SrBiS$_2$F (P4/nmm) / r²SCAN+D3(BJ) / E$_{form}$: -2.07 eV/atom